{"compound": "RbLiZnSe2", "space_group": "I-4m2", "method": "PBEsol", "Hill shear modulus [GPa]": 17.97, "E_VRH [GPa]": 44.62, "C11 [GPa]": 69.19, "C12 [GPa]": 9.71, "C13 [GPa]": 15.16, "C33 [GPa]": 44.06}
{"compound": "Cr3Pt3Au2", "space_group": "Cmmm, No. 65", "method": "PET-OMat-S (machine-learned potential)", "remark": "not the ground state", "Hill shear modulus [GPa]": 52.84, "E_VRH [GPa]": 142.3, "maximum zone-centre vibrational frequency of the computational cell [1/cm]": 225.1, "Poisson's ratio from the Hill-averaged bulk and shear moduli": 0.346, "longitudinal acoustic velocity (polycrystalline average) [km/s]": 3.874, "isotropic aggregate VS [km/s]": 1.879}
{"compound": "K3NbSe2Te2", "space_group": "Fmm2, No. 42", "method": "PET-OMat-S (machine-learned potential)", "Hill shear modulus [GPa]": 6.85, "E_VRH [GPa]": 17.46, "Poisson's ratio from the Hill-averaged bulk and shear moduli": 0.275, "longitudinal acoustic velocity (polycrystalline average) [km/s]": 2.538, "isotropic aggregate VS [km/s]": 1.414, "θD from the mean sound velocity [K]": 139.7}
{"compound": "LaCeCuO4", "space_group": "Cmcm", "method": "MACE-MPA-0 (machine-learned potential)", "Hill shear modulus [GPa]": 56.15, "E_VRH [GPa]": 147.9, "maximum zone-centre vibrational frequency of the computational cell [1/cm]": 478.4, "Poisson's ratio from the Hill-averaged bulk and shear moduli": 0.317, "longitudinal acoustic velocity (polycrystalline average) [km/s]": 5.516, "isotropic aggregate VS [km/s]": 2.853}
{"compound": "BaSrTl2I6", "space_group": "R3, No. 146", "method": "PBEsol", "Hill shear modulus [GPa]": 2.93, "E_VRH [GPa]": 8.27, "C11 [GPa]": 20.98, "C12 [GPa]": 15.89}
{"compound": "HfZrNi2Ge2", "space_group": "Pmn21, No. 31", "method": "PET-OMat-S (machine-learned potential)", "Hill shear modulus [GPa]": 60.38, "E_VRH [GPa]": 159.8, "maximum zone-centre vibrational frequency of the computational cell [1/cm]": 277.8, "E_mix (ref. HfNiGe and ZrNiGe, both Pnma) [meV per atom]": 0.552, "Poisson's ratio from the Hill-averaged bulk and shear moduli": 0.323, "longitudinal acoustic velocity (polycrystalline average) [km/s]": 4.935}
{"compound": "MoRuIrO6", "space_group": "P3m1, No. 156", "method": "SevenNet-l3i5 (machine-learned potential)", "Hill shear modulus [GPa]": 79.36, "E_VRH [GPa]": 218.8, "C11 [GPa]": 404.4, "C12 [GPa]": 234.6, "C13 [GPa]": 271.6, "C33 [GPa]": 344.3}
{"compound": "SrPt2InSb", "space_group": "P21/m, No. 11", "method": "PET-OMat-S (machine-learned potential)", "Hill shear modulus [GPa]": 12.47, "E_VRH [GPa]": 35.59, "Poisson's ratio from the Hill-averaged bulk and shear moduli": 0.427, "longitudinal acoustic velocity (polycrystalline average) [km/s]": 3.136, "isotropic aggregate VS [km/s]": 1.118, "θD from the mean sound velocity [K]": 131.5}
{"compound": "Rb2Li2Zn2TeS3", "space_group": "C2", "method": "MACE-MPA-0 (machine-learned potential)", "Hill shear modulus [GPa]": 12.44, "E_VRH [GPa]": 31.55, "maximum zone-centre vibrational frequency of the computational cell [1/cm]": 391.8, "E_mix (ref. RbLiZnTe2 and RbLiZnS2, both I-4m2) [meV per atom]": 19.48, "Poisson's ratio from the Hill-averaged bulk and shear moduli": 0.269, "longitudinal acoustic velocity (polycrystalline average) [km/s]": 3.322}
{"compound": "Zr2TiPd4Sb4", "space_group": "I-42m", "method": "PET-MAD-S 1.6 (machine-learned potential)", "Hill shear modulus [GPa]": 36.90, "E_VRH [GPa]": 98.89, "C11 [GPa]": 139.7, "C12 [GPa]": 88.97, "C13 [GPa]": 82.78, "C33 [GPa]": 138.8}
{"compound": "Cd4ZnSe2Te3", "space_group": "Imm2, No. 44", "method": "MACE-MPA-0 (machine-learned potential)", "Hill shear modulus [GPa]": 13.96, "E_VRH [GPa]": 37.37, "Poisson's ratio from the Hill-averaged bulk and shear moduli": 0.338, "longitudinal acoustic velocity (polycrystalline average) [km/s]": 3.262, "isotropic aggregate VS [km/s]": 1.612, "θD from the mean sound velocity [K]": 168.6}
{"compound": "FePtNi5", "space_group": "R3m, No. 160", "method": "EAM (force field)", "Hill shear modulus [GPa]": 63.53, "E_VRH [GPa]": 169.2, "C11 [GPa]": 277.7, "C12 [GPa]": 126.9, "C13 [GPa]": 101.0, "C33 [GPa]": 295.0}
{"compound": "Au4Ag2Li2Cd", "space_group": "C2/m, No. 12", "method": "PET-OMAD-S (machine-learned potential)", "Hill shear modulus [GPa]": 30.84, "E_VRH [GPa]": 83.85, "maximum zone-centre vibrational frequency of the computational cell [1/cm]": 332.7, "E_mix (ref. Au4Ag2Li3 and Au4Ag2Cd3, both C2/m) [meV per atom]": -13.48, "Poisson's ratio from the Hill-averaged bulk and shear moduli": 0.359, "longitudinal acoustic velocity (polycrystalline average) [km/s]": 3.325}
{"compound": "Sr2Pd", "space_group": "I4/mcm, No. 140", "method": "PET-MAD-S 1.6 (machine-learned potential)", "Hill shear modulus [GPa]": 12.26, "E_VRH [GPa]": 32.27, "C11 [GPa]": 61.58, "C12 [GPa]": 18.60, "C13 [GPa]": 13.51, "C33 [GPa]": 50.27}
{"compound": "SrPbSe2", "space_group": "P4/mmm, No. 123", "method": "PET-MAD-S 1.6 (machine-learned potential)", "Hill shear modulus [GPa]": 27.68, "E_VRH [GPa]": 69.66, "C11 [GPa]": 83.84, "C12 [GPa]": 45.69, "C13 [GPa]": 14.82, "C33 [GPa]": 113.8}
{"compound": "V2HfMoO8", "space_group": "Cmm2, No. 35", "method": "PET-OMat-S (machine-learned potential)", "remark": "doubtful: it relaxed to a cell whose proportions differ from the given one's by over 8%", "Hill shear modulus [GPa]": 88.35, "E_VRH [GPa]": 233.0, "Poisson's ratio from the Hill-averaged bulk and shear moduli": 0.318, "longitudinal acoustic velocity (polycrystalline average) [km/s]": 7.333, "isotropic aggregate VS [km/s]": 3.786, "θD from the mean sound velocity [K]": 562.0}